{"compound": "clean RuAl(110) surface", "system": "S atom (bonded to 2 Ru and Al of the surface) of adsorbed atomic S, adsorbed at an areal density of 1.00/nm²", "method": "r²SCAN ΔSCF on r²SCAN+rVV10 geometries", "remark": "its lab check passed, but had no case like this", "core-level S 2p3/2 binding energy (from the Fermi level, calibrated to one measured line) [eV]": 161.30}
{"compound": "Al2O3 (alumina)", "system": "O primary knock-on atom (PKA), corundum structure, PKA coordinated by 4 Al, 190-atom supercell, T = 0 K, recoil direction about 3° from [0001] and 49° from the direction to a bonded neighbor, impact parameter 0.3 Å with the O atom 4.3 Å ahead, single trajectory at a PKA energy of 35.7 eV", "method": "r²SCAN molecular dynamics", "time of the highest potential energy [fs]": 44.0, "distance of the struck atom from its site (at the highest potential energy) [Å]": 4.00, "closest Al-Al approach in the cell [Å]": 2.46, "closest Al-O approach in the cell [Å]": 1.45, "closest O-O approach in the cell [Å]": 1.26}
{"compound": "Si (silicon)", "space_group": "Fd-3m", "system": "Sb substituting for Si at the 90° Shockley partial, Burgers vector 1/6⟨112⟩, line along ⟨110⟩, glide plane (111), core structure: glide set, with the single-period reconstruction, one defect per 15.4 Å of line", "method": "r2SCAN", "distance from Sb to its nearest atom (at the core, charge +1) [Å]": 2.57, "Löwdin charge of Sb (at the core, charge +1) [e]": 0.31, "distance of its best site from the core's centre (charge +1) [Å]": 3.5, "excess Voronoi volume of its best site in the clean core (charge +1) [%]": 6.3}
{"compound": "clean Cu(111)", "system": "ordered monolayer of the phosphonic acid C6H2F5O3P (R-PO(OH)2 → RPO3H* + ½ H2, R = pentafluorophenyl), 3.64 molecules/nm², 2 per cell", "method": "BEEF-vdW on rev-vdW-DF2 geometries", "remark": "this kind of calculation missed its lab check; such changes were mostly too negative", "change in work function on coating [eV]": 0.28}
{"compound": "loss of one CH3CH(CH2)CH3 ligand from Ta(CH3CH(CH2)CH3)Cl4* to form TaCl4* and CH3CH(CH2)CH3* on aluminum-terminated Al3Ta(110)", "method": "harmonic transition-state theory on r²SCAN+rVV10//rev-vdW-DF2", "remark": "the same calculation in rev-vdW-DF2 missed its lab check on barriers; the program warned about an electronic state", "log10 of the backward rate constant in s⁻¹ (300 °C, per site at unit coverages)": -2.2}
{"compound": "tetragonal PbTiO3", "space_group": "P4mm", "system": "Na on Ti's site", "method": "r²SCAN with HSE06 band edges", "remark": "the host's gap is unsure; the carriers probably lie mostly on the host's atoms", "transition level above valence band (-1/-3) [eV]": 0.38, "transition level below conduction band (-1/-3) [eV]": 2.68}
{"compound": "reaction Rh(C2H4)2(acac)* + H* → Rh(C2H4)2* + Hacac* on Rh(211)", "system": "Hacac: acetylacetone (enol), acac: acetylacetonate", "method": "rev-vdW-DF2", "remark": "this method missed its lab check; only an estimate, as no saddle converged", "activation barrier from the separately adsorbed reactants [eV]": 1.32}
{"compound": "wurtzite-type GaN with scandium substituted on 50% of the cation sites", "system": "zero stress, one Ga24Sc24N48 special quasirandom structure (SQS), single-domain", "method": "LDA", "remark": "the same calculation in r2SCAN+rVV10 missed its lab check", "piezoelectric constant d33 [pm/V]": 67.7, "piezoelectric constant d31 [pm/V]": -23.0, "piezoelectric constant d15 [pm/V]": -2.5, "piezoelectric constant d33,f of a clamped film (along c) [pm/V]": 22.26}
{"compound": "unsupported (001) nanosheet comprising 6 cationic layers of m-HfO2 (P21/c)", "system": "NH3 uptake: 2 per 26 Å² per face", "method": "r²SCAN+rVV10", "remark": "not checked against measurements; sensitive to the arrangement of H", "magnitude of the difference between its faces' vacuum levels [eV]": 0.00, "change in ionisation energy from the bare film (from the bulk band edge, mean of both faces) [eV]": -3.23}
{"compound": "Si(nPr)(OMe)3 adsorbed on Mo(110), with half a layer of O in threefold hollows (2×1)", "system": "molecular adsorbate, areal density 0.55 nm⁻²", "method": "r²SCAN+rVV10", "net Bader charge on the adsorbate [e]": 0.07, "work function change on adsorption [eV]": -0.95}
{"compound": "beta-silicon nitride", "system": "Mg_Si-H_i pair, charge 0, Cs symmetry, local vibrational mode: the highest of 3 found about its light atoms, mainly a stretch of N-H", "method": "r2SCAN", "anharmonic fundamental wavenumber (along this mode alone) [cm-1]": 3156, "anharmonic first-overtone wavenumber [cm-1]": 6164, "anharmonic fundamental wavenumber (with D in place of H) [cm-1]": 2331, "anharmonic H/D wavenumber ratio": 1.354, "anharmonic change of the wavenumber (from the harmonic one) [%]": -4.4}
{"compound": "wurtzite-type AlN with antimony substituted on 33.3% of the cation sites", "system": "zero stress, one Al32Sb16N48 special quasirandom structure (SQS), single-domain", "method": "r²SCAN+rVV10", "remark": "not checked against measurements; the gap is narrow, which makes responses unsure; functionals disagree widely", "piezoelectric constant e33 [C/m²]": 0.88}
{"compound": "a Ga dangling bond (backed by three N) near the interface of Si3N4 on the polar faces of Al0.25Ga0.75N", "system": "0.6 Å into the Al0.25Ga0.75N from interface 1, the metal face, (0001), of Al0.25Ga0.75N against Si3N4, total charge 0, reaction: Ga• + H2 → Ga-H + H", "method": "HSE06", "remark": "one path at one site in one model; the released atom ends up bonded, not free; an end point may not be fully relaxed; the path dips below its start; not checked against measurements", "reaction energy (final less initial state) [eV]": 0.26}
{"compound": "freestanding ZrO2 membrane with (100) faces and 6 cation layers, derived from the antipolar orthorhombic Pbca polymorph", "system": "indexed with a = 10.1 Å, b = 5.3 Å, c = 5.1 Å, 1 × (O → 2 Cl) per 27 Å² surface cell on each side", "method": "one-shot HSE06 on r²SCAN+rVV10 orbitals and geometries", "remark": "this method missed its lab check; the k-mesh can miss a band edge", "ionisation energy (from the bulk band edge, mean of both faces) [eV]": 9.78}
{"compound": "hafnon (hafnium silicate)", "system": "Al_Si defect, charge +1, spin 1, about C2 symmetry, nucleus: Si with 4 O at 1.62 to 1.63 Å, 3.27 Å from the atom with the most spin, mean of 2 alike", "method": "DD-PBE0 on HSE06 geometries", "remark": "a lower, rearranged state exists; the isotropic part lacks core polarization", "isotropic ²⁹Si hyperfine coupling a [MHz]": 1.70, "axial ²⁹Si hyperfine coupling b (A∥ = a + 2b) [MHz]": -0.22}
{"compound": "the gas-phase dissociative ionization e⁻ + ZrMe3 → ZrMe2⁺ + CH3 + 2 e⁻", "method": "r²SCAN-D4//ωB97X-D3(BJ)", "remark": "not checked against measurements", "thermochemical threshold energy at 0 K [eV]": 9.20}
{"compound": "gaseous IrOCl2", "system": "name: dichlorooxoiridium", "method": "B2GP-PLYP-D3(BJ)//ωB97X-D3(BJ)", "remark": "not checked against measurements; spin-contaminated", "anion vertical detachment energy [eV]": 3.31}
{"compound": "low-density amorphous InGaZnO4 (5.24 g/cm³)", "system": "O atom (bonded to 1 Ga and 2 Zn; 3.99 Å from the defect) at interstitial H (charge +1; as a hydroxyl; nearest metals Ga at 2.4 Å, Zn at 2.7 Å, Zn at 2.9 Å, Zn at 2.9 Å and Ga at 3.1 Å)", "method": "r2SCAN", "remark": "such values missed their lab check; a learned potential made the glass; the sign means little, as η is near 1", "quadrupole coupling C_Q of ¹⁷O [MHz]": 4.30, "field-gradient asymmetry η": 0.96}
{"compound": "decomposition of the HBr adsorbate to Br and H adatoms on silicon-terminated NbSi2(10-12)", "method": "harmonic transition-state theory on RPBE//rev-vdW-DF2", "remark": "the saddle is mainly another motion than the bond's breaking", "log10 of the forward rate constant in s⁻¹ (200 °C)": 11.2, "log10 of the forward rate constant in s⁻¹ (300 °C)": 11.4, "log10 of the forward rate constant in s⁻¹ (400 °C)": 11.6, "log10 of the backward rate constant in s⁻¹ (300 °C, per site at unit coverages)": -0.4, "log10 of the reaction probability per collision from the gas (300 °C)": -3.5}
{"compound": "shorted metal-ferroelectric-metal structure of Pca2_1 Hf0.5Zr0.5O2(111) with Ru(0001) as top and bottom electrodes", "system": "6 cation planes thick, ordered alloy, hcp Ru strained to fit the film, abrupt single-domain model, polarization counted from cubic fluorite, with Al in place of all the outermost cations and 1/2 O removed for each outermost cation at its top interface, polarized away from the top interface, planes counted from the interface that the polarization points away from", "method": "r²SCAN+rVV10", "remark": "not checked against measurements", "density of states at the Fermi level in cation plane 1 [per eV per cation]": 0.0088, "density of states at the Fermi level in cation plane 2 [per eV per cation]": 0.0027, "density of states at the Fermi level in cation plane 3 [per eV per cation]": 0.00016, "density of states at the Fermi level in cation plane 4 [per eV per cation]": 0.00033, "density of states at the Fermi level in cation plane 5 [per eV per cation]": 0.0061, "density of states at the Fermi level in cation plane 6 [per eV per cation]": 0.12}
{"compound": "surface reaction Ni(CH2CHCH2)2(a) → Ni(CH2CHCH2)(a) + CH2CHCH2(a) over Ni-terminated Ni2Si(100) (δ phase, axes b < a < c)", "method": "rev-vdW-DF2", "Ni-C distance in the transition state (breaking bond) [Å]": 2.66, "magnitude of the transition state's imaginary frequency (rigid slab) [cm-1]": 128, "net Bader charge on the adsorbate in the transition state [e]": -0.51, "zero-point correction to the forward barrier [eV]": -0.03}
{"compound": "HfSi (hafnium monosilicide)", "space_group": "Pnma", "system": "Hf_i defect", "method": "RPBE", "remark": "the same calculation in r2SCAN missed its lab check on diffusion in compounds; its lowest form is Hf on Si's site plus Si interstitial; a lower path may exist", "migration barrier (along c) [eV]": 1.86, "activation energy of diffusion, formation plus migration (along c, stoichiometric crystal at 300 °C) [eV]": 9.23, "migration barrier counted from the lowest metastable state on its path (along c) [eV]": 0.30}
{"compound": "gaseous InMe2Ph", "method": "PBE0-D3(BJ)", "shortest In-C distance (centre to ligand) [Å]": 2.155, "longest In-C distance (centre to ligand) [Å]": 2.159, "intrinsic atomic orbital charge on the central In [e]": 0.97, "Bader charge on the central In [e]": 1.25}
{"compound": "gas-phase elimination of atomic chlorine from SeCl(NCO)⁺ yielding Se(NCO)⁺", "method": "ωB97M-V//ωB97X-D3(BJ)", "remark": "not checked against measurements", "dissociation energy at 0 K [eV]": 2.53}
{"compound": "P4mm BaTiO3(001) slab between two RuO2-terminated SrRuO3(001) electrodes held at the same potential", "system": "17 cation planes thick, ending in BaO, cubic perovskite SrRuO3 strained to fit the film, abrupt single-domain model, with Sr in place of all the outermost cations at its top interface, at the bottom electrode", "method": "LDA on r²SCAN+rVV10 geometries", "remark": "the same calculation in r2SCAN+rVV10 missed its lab check; sensitive to spin; a band edge may be pinned at the Fermi level; includes any change in the interface's bonding", "change in the electron barrier on polarization switching (pointing away from the electrode minus toward it) [eV]": 0.66}
{"compound": "N dopant at the O site of amorphous In-Ga-O with cation ratio In:Ga = 1:2", "system": "oxygen position formerly bound to one gallium (1.83 Å) and two indium atoms (2.06, 2.15 Å)", "method": "HSE06", "remark": "a learned potential made the glass; not checked against measurements, and a related check on crystals missed; one site in one model", "transition level above valence band (+1/-1) [eV]": 1.95}
{"compound": "RhAl (rhodium aluminide)", "space_group": "Pm-3m", "system": "freestanding (110) thin film (t = 1.05 nm), 5 atomic layers thick, top surface covered by an ordered fluorine overlayer at 8 atoms nm⁻², T = 300 K, current ∥ [1-10]", "method": "PBEsol on rescaled r²SCAN geometries", "remark": "not checked against measurements", "ballistic conductance per width (Fermi level shifted by -0.2 eV) [G₀/nm]": 5.77, "ballistic conductance per width (Fermi level shifted by -0.1 eV) [G₀/nm]": 5.71, "ballistic conductance per width (Fermi level shifted by +0.1 eV) [G₀/nm]": 4.67, "ballistic conductance per width (Fermi level shifted by +0.2 eV) [G₀/nm]": 4.60}
{"compound": "LiNi2Sn", "space_group": "Fm-3m", "system": "at the r2SCAN equilibrium geometry", "method": "LAK + Boltzmann transport with a constant mean free path", "remark": "not checked against measurements; the lattice has imaginary phonons at 295 K in one or more functionals", "transverse orbital magnetoresistance Δρ/ρ (averaged over three axes, with field times mean free path at 100 T nm) [%]": 0.86, "transverse orbital magnetoresistance Δρ/ρ (averaged over three axes, with field times mean free path at 1000 T nm) [%]": 21, "longitudinal orbital magnetoresistance Δρ/ρ (averaged over three axes, with field times mean free path at 100 T nm) [%]": 0.13, "longitudinal orbital magnetoresistance Δρ/ρ (averaged over three axes, with field times mean free path at 1000 T nm) [%]": 3.8}
{"compound": "gaseous GaMe(iPr)⁺", "system": "singlet, cation of: isopropyl(methyl)gallium", "method": "ωB97X-D3(BJ)", "shortest Ga-C distance (center to ligand) [Å]": 1.912, "longest Ga-C distance (center to ligand) [Å]": 1.936, "C-Ga-C angle [degrees]": 179}
{"compound": "perovskite SrTiO3 with 1 Ge for Ti in 4 formula units", "system": "stress-free, space group P4/m, pseudocubic axes a ≤ b ≤ c", "method": "PBEsol on r²SCAN+rVV10 geometries", "remark": "this method missed its lab check", "optical permittivity along a": 5.75, "optical permittivity along b": 5.75, "optical permittivity along c": 5.72}
{"compound": "W in place of one Si atom 0.6 Å below the Co/Si-terminated CoSi(100) surface", "method": "rev-vdW-DF2", "remark": "this method missed its lab check on pure metals; the clean slab may be magnetic", "substitution energy (W taken from solid W, Si returned to solid Si) [eV]": 1.74}
{"compound": "InGaZnO4 (space group R3m) doped with 1.4×10²¹ cm⁻³ Ta on 11.1% of the Ga sites", "system": "crystal with separate Ga and Zn layers, neutral dopants in a periodic supercell, undoped r2SCAN lattice parameters, without SOC", "method": "HSE06 on r²SCAN geometries", "remark": "this method missed its lab check", "Fermi level above the valence band edge [eV]": 4.772, "rise of the absorption edge [eV]": 1.784, "optical effective mass of the electrons [m_e]": 0.608, "unscreened plasma energy [eV]": 2.49}